DFT results

Q: What does r2SCAN meta-GGA give for an O atom (bonded to 3 In and 1 Ga; 3.10 Å from the defect) at an O vacancy holding one H (charge +1; as H on metal; the missing O was bonded to 1 In, 1 Ga and 1 Zn; nearest metals Zn at 1.9 Å, In at 2.2 Å, Zn at 2.7 Å, Ga at 2.9 Å and In at 3.2 Å) in amorphous InGaZnO4 of low density (5.24 g/cm³) (remark: not checked against measurements; a learned potential made the glass; without the cell's charged background, about 0.2 eV higher per unit of positive charge; with the core hole its sign may differ)?
A: The O 1s binding energy shift in the initial-state approximation, relative to the O mean in the pristine film is 0.46 eV and the initial-state ΔBE(O 1s) vs. the same atom without the defect is 0.11 eV.

Task: estimate the r2SCAN meta-GGA result for an O atom (neighbours Ga at 1.88 Å (which has 4 O), In at 2.11 Å (5 O), In at 2.25 Å (6 O); 3.24 Å from the defect) at an O vacancy holding one H (charge -1; as H on metal; the missing O was bonded to 2 In and 2 Zn; nearest metals Zn at 2.0 Å, Zn at 2.1 Å, In at 2.1 Å, In at 2.3 Å and In at 3.7 Å) in a-In–Ga–Zn–O with cation ratio In:Ga:Zn = 5:1:6 (remark: not checked against measurements; a learned potential made the glass; metals trap two of the electrons, and in HSE06 such forms are almost never as stable as charge +1; includes a lasting rearrangement of the glass; without the cell's charged background, about 0.2 eV higher per unit of positive charge; with the core hole its sign may differ).
Answer: O 1s binding energy shift in the initial-state approximation, relative to the O mean in the pristine film 0.01 eV and initial-state ΔBE(O 1s) vs. the same atom without the defect -0.42 eV

Q: What does r2SCAN meta-GGA give for an O atom (neighbours Zn at 1.95 Å (which has 4 O), Ga at 1.99 Å (5 O), In at 2.10 Å (5 O)) in amorphous In-Ga-Zn oxide (In:Ga:Zn = 4:2:3) (defect-free, quenched sample 2) (remark: not checked against measurements; a learned potential made the glass)?
A: The O 1s binding energy shift in the initial-state approximation, relative to the O mean in the pristine film is 0.22 eV.

Q: What does r2SCAN meta-GGA give for an O atom (bonded to 2 In and 2 Ga; 2.60 Å from the defect) at interstitial H (charge -1; as H on metal; nearest metals Ga at 1.6 Å, In at 1.8 Å, Ga at 3.3 Å, In at 3.3 Å and In at 3.5 Å) in amorphous In-Ga mixed oxide with a molar In-to-Ga ratio of 1:1 (remark: not checked against measurements; a learned potential made the glass; usually not the lowest form at this charge; includes a lasting rearrangement of the glass; without the cell's charged background, about 0.2 eV higher per unit of positive charge; with the core hole its sign may differ)?
A: The O 1s binding energy shift in the initial-state approximation, relative to the O mean in the pristine film is 0.01 eV and the initial-state ΔBE(O 1s) vs. the same atom without the defect is 0.08 eV.

Q: What does r2SCAN meta-GGA give for an O atom (bonded to 3 Ga and 1 Zn; to 2 Ga and 1 Zn without the defect; 3.76 Å from the defect) at interstitial H (charge -1; as a hydroxyl; nearest metals Ga at 2.4 Å, Zn at 2.6 Å, In at 3.0 Å, Ga at 3.1 Å and Zn at 3.3 Å) in a-In–Ga–Zn–O with cation ratio In:Ga:Zn = 1:3:2 (remark: not checked against measurements; a learned potential made the glass; metals trap two of the electrons, and in HSE06 such forms are almost never as stable as charge +1; includes a lasting rearrangement of the glass; without the cell's charged background, about 0.2 eV higher per unit of positive charge; with the core hole its sign may differ)?
A: The O 1s binding energy shift in the initial-state approximation, relative to the O mean in the pristine film is 0.64 eV and the initial-state ΔBE(O 1s) vs. the same atom without the defect is 0.33 eV.

Task: estimate the r2SCAN meta-GGA result for an O atom (bonded to 4 In; 3.27 Å from the defect) at an O vacancy holding two H (charge +2; as one H on metal and a hydroxyl; the missing O was bonded to 3 In and 1 Zn; nearest metals Zn at 1.9 Å, In at 2.1 Å, In at 2.2 Å, In at 2.4 Å and In at 3.6 Å) in a-In–Ga–Zn–O with cation ratio In:Ga:Zn = 4:1:1 (remark: not checked against measurements; a learned potential made the glass; without the cell's charged background, about 0.2 eV higher per unit of positive charge; with the core hole its sign may differ).
Answer: O 1s binding energy shift in the initial-state approximation, relative to the O mean in the pristine film 0.53 eV and initial-state ΔBE(O 1s) vs. the same atom without the defect 0.08 eV

Task: estimate the r2SCAN meta-GGA result for an O atom (bonded to 1 In and 2 Ga; to 2 In and 2 Ga without the defect; 2.57 Å from the defect) at an O vacancy holding one H (charge +1; as H on metal; the missing O was bonded to 1 In and 2 Ga; nearest metals Ga at 1.7 Å, In at 2.2 Å, Ga at 2.4 Å, Ga at 2.7 Å and Ga at 3.5 Å) in amorphous In-Ga mixed oxide with a molar In-to-Ga ratio of 3:1 (remark: not checked against measurements; a learned potential made the glass; without the cell's charged background, about 0.2 eV higher per unit of positive charge; with the core hole its sign may differ).
Answer: O 1s binding energy shift in the initial-state approximation, relative to the O mean in the pristine film 0.69 eV and initial-state ΔBE(O 1s) vs. the same atom without the defect 0.23 eV

Task: estimate the r2SCAN meta-GGA result for an O atom (bonded to 1 In, 2 Ga and 1 Zn; 3.59 Å from the defect) at interstitial H (charge -1; as H on metal; nearest metals Zn at 1.6 Å, Zn at 1.7 Å, In at 2.6 Å, Ga at 2.9 Å and Zn at 3.2 Å) in a-In–Ga–Zn–O with cation ratio In:Ga:Zn = 2:1:1 (remark: not checked against measurements; a learned potential made the glass; usually not the lowest form at this charge; includes a lasting rearrangement of the glass; without the cell's charged background, about 0.2 eV higher per unit of positive charge; with the core hole its sign may differ).
Answer: O 1s binding energy shift in the initial-state approximation, relative to the O mean in the pristine film 0.14 eV and initial-state ΔBE(O 1s) vs. the same atom without the defect -0.04 eV

Q: What does r2SCAN meta-GGA give for an O atom (neighbours Ga at 1.84 Å (which has 4 O), Zn at 1.84 Å (3 O), Zn at 1.90 Å (4 O); 3.41 Å from the defect) at an O vacancy holding one H (charge +1; as H on metal; the missing O was bonded to 4 Zn; nearest metals Zn at 1.7 Å, Zn at 2.1 Å, Zn at 2.8 Å, Zn at 3.2 Å and Zn at 3.6 Å) in amorphous Ga-Zn mixed oxide with a molar Ga-to-Zn ratio of 1:5 (remark: not checked against measurements; a learned potential made the glass; includes a lasting rearrangement of the glass; without the cell's charged background, about 0.2 eV higher per unit of positive charge; with the core hole its sign may differ)?
A: The O 1s binding energy shift in the initial-state approximation, relative to the O mean in the pristine film is 0.42 eV and the initial-state ΔBE(O 1s) vs. the same atom without the defect is 0.53 eV.

Q: What does r2SCAN meta-GGA give for an O atom (bonded to 2 In and 1 Ga; 2.13 Å from the defect) at interstitial H (charge +1; as a hydroxyl; nearest metals In at 2.5 Å, In at 2.6 Å, Zn at 2.8 Å, In at 3.1 Å and Ga at 3.3 Å) in a-In–Ga–Zn–O with cation ratio In:Ga:Zn = 10:1:1 (remark: not checked against measurements; a learned potential made the glass; without the cell's charged background, about 0.2 eV higher per unit of positive charge; with the core hole its sign may differ)?
A: The O 1s binding energy shift in the initial-state approximation, relative to the O mean in the pristine film is 0.22 eV and the initial-state ΔBE(O 1s) vs. the same atom without the defect is 0.28 eV.

Task: estimate the r2SCAN meta-GGA result for an O atom (bonded to 1 In and 2 Ga; 3.97 Å from the defect) at interstitial H (charge -1; as a hydroxyl; nearest metals Zn at 2.4 Å, Ga at 2.5 Å, In at 2.5 Å, In at 3.0 Å and Ga at 3.2 Å) in amorphous In-Ga-Zn oxide (In:Ga:Zn = 2:2:1) (remark: not checked against measurements; a learned potential made the glass; it may ionize in a larger cell; metals trap two of the electrons, and in HSE06 such forms are almost never as stable as charge +1; without the cell's charged background, about 0.2 eV higher per unit of positive charge; with the core hole its sign may differ).
Answer: O 1s binding energy shift in the initial-state approximation, relative to the O mean in the pristine film 0.32 eV and initial-state ΔBE(O 1s) vs. the same atom without the defect -0.09 eV

Q: What does r2SCAN meta-GGA give for an O atom (bonded to 4 Ga; to 3 Ga without the defect; 2.65 Å from the defect) at interstitial H (charge -1; as a hydroxyl; nearest metals Ga at 2.4 Å, Ga at 2.4 Å, Ga at 2.8 Å, Ga at 3.2 Å and Ga at 3.4 Å) in non-crystalline Ga2O3 (remark: not checked against measurements; a learned potential made the glass; metals trap two of the electrons, and in HSE06 such forms are almost never as stable as charge +1; includes a lasting rearrangement of the glass; without the cell's charged background, about 0.2 eV higher per unit of positive charge; with the core hole its sign may differ)?
A: The O 1s binding energy shift in the initial-state approximation, relative to the O mean in the pristine film is -0.03 eV and the initial-state ΔBE(O 1s) vs. the same atom without the defect is -0.06 eV.

Q: What does r2SCAN meta-GGA give for an O atom (bonded to 1 In and 3 Zn; 3.43 Å from the defect) at interstitial H (charge -1; as a hydroxyl; nearest metals Zn at 2.4 Å, Ga at 2.4 Å, Zn at 2.6 Å, Ga at 2.9 Å and Zn at 3.2 Å) in amorphous In-Ga-Zn oxide (In:Ga:Zn = 1:3:6) (remark: not checked against measurements; a learned potential made the glass; it may ionize in a larger cell; metals trap two of the electrons, and in HSE06 such forms are almost never as stable as charge +1; without the cell's charged background, about 0.2 eV higher per unit of positive charge; with the core hole its sign may differ)?
A: The O 1s binding energy shift in the initial-state approximation, relative to the O mean in the pristine film is 0.18 eV and the initial-state ΔBE(O 1s) vs. the same atom without the defect is -0.12 eV.

Task: estimate the r2SCAN meta-GGA result for an O atom (bonded to 2 In and 1 Zn; 3.40 Å from the defect) at interstitial H (charge +1; as a hydroxyl; nearest metals Zn at 2.3 Å, Ga at 2.4 Å, Zn at 2.7 Å, In at 2.8 Å and Ga at 2.9 Å) in a-In–Ga–Zn–O with cation ratio In:Ga:Zn = 3:1:2 (remark: not checked against measurements; a learned potential made the glass; without the cell's charged background, about 0.2 eV higher per unit of positive charge; with the core hole its sign may differ).
Answer: O 1s binding energy shift in the initial-state approximation, relative to the O mean in the pristine film -0.33 eV and initial-state ΔBE(O 1s) vs. the same atom without the defect -0.01 eV

Task: estimate the r2SCAN meta-GGA result for an O atom (bonded to 3 Ga; 3.01 Å from the defect) at an O vacancy holding one H (charge -1; as H on metal; the missing O was bonded to 3 Ga; nearest metals Ga at 1.5 Å, Ga at 1.7 Å, Ga at 1.9 Å, Ga at 3.3 Å and Ga at 3.5 Å) in amorphous Ga-Zn oxide (Ga:Zn = 5:1) (remark: not checked against measurements; a learned potential made the glass; metals trap two of the electrons, and in HSE06 such forms are almost never as stable as charge +1; without the cell's charged background, about 0.2 eV higher per unit of positive charge; with the core hole its sign may differ).
Answer: O 1s binding energy shift in the initial-state approximation, relative to the O mean in the pristine film 0.09 eV and initial-state ΔBE(O 1s) vs. the same atom without the defect -0.40 eV

Q: What does r2SCAN meta-GGA give for an O atom (bonded to 4 Zn; 2.91 Å from the defect) at an O vacancy holding one H (charge -1; as H on metal; the missing O was bonded to 2 Ga and 1 Zn; nearest metals Ga at 1.8 Å, Zn at 1.9 Å, Ga at 2.7 Å, Ga at 3.1 Å and Ga at 3.4 Å) in a-In–Ga–Zn–O with cation ratio In:Ga:Zn = 1:1:4 (remark: not checked against measurements; a learned potential made the glass; it may ionize in a larger cell; metals trap two of the electrons, and in HSE06 such forms are almost never as stable as charge +1; without the cell's charged background, about 0.2 eV higher per unit of positive charge; with the core hole its sign may differ)?
A: The O 1s binding energy shift in the initial-state approximation, relative to the O mean in the pristine film is -0.03 eV and the initial-state ΔBE(O 1s) vs. the same atom without the defect is -0.04 eV.